Computed values

PBEsol predicts that a neutral interstitial Cu atom (Cu(i)) in ordered Sc0.5Al0.5N in P3m1 (36-atom cell, from the pure elements) has a formation enthalpy of 3.93 eV.
r²SCAN predicts that a free-standing 2D crystal of BN in P-6m2 (2 layers) (remark: doubtful) has a valence band maximum below the vacuum level of 6.09 eV.
PBE predicts that Zr on the W site (ZrW) in ordered W0.5Mo0.5N in Pmm2 (1 in 8) has a unit cell dimension a of 2.883 Å, a b of 2.880 Å, a length of lattice vector c of 4.999 Å, a doped-site bond distance d_avg, averaged over the 6 nearest neighbours of 2.248 Å and a ΔV_atom/V_atom of 1.027 %.
BLYP gives a neutral N vacancy (VN) (site 2 of 4) in alpha-Ge3N4 (28-atom cell, N-rich) (remark: doubtful: it includes the strain energy of another functional's geometry) a formation enthalpy of 2.09 eV.
r²SCAN predicts that the (110) facet of AlSb in F-43m (19.6 Å film) (remark: doubtful: it includes the strain energy of another functional's geometry) has a surface energy per unit area of 0.66 J/m2.
PBEsol predicts that the (001) surface of KNaTe in Pnma (18.8 Å film) has a calculated Eg^dir of 1.800 eV.
PBE predicts that K2AlBZrO6 in R3m has a formation energy of -2.58 eV atom⁻¹.
PBEsol gives AlGa2F9 in P-3m1 an average high-frequency dielectric constant of 2.064, a mean long-wavelength refractive index of 1.437 and a ne − no of 0.000.